DFT results

Cu1 Mg4 Rh3 (I4/mmm) by DFT (r2SCAN) → enthalpy of formation -0.42 eV per atom